formula  system  functional  remark  relative energy with respect to AbbA BccB stacking [meV per unit cell]  vdW gap d_vdW (atomic plane to atomic plane) [Å]  electrostatic potential difference (vacuum above minus vacuum below) [mV]
bilayer of GaSe-type Ga2SSe (Se-Ga-Ga-S from the bottom) on GaS with its upper layer shifted 5/12 of the cell's long diagonal from AbbA AbbA stacking  sites lettered from the bottom, anions in capitals, strained to a common lattice, AbbA BccB is at 1/3  r²SCAN+rVV10  not checked against measurements  6.60  3.337  -219.8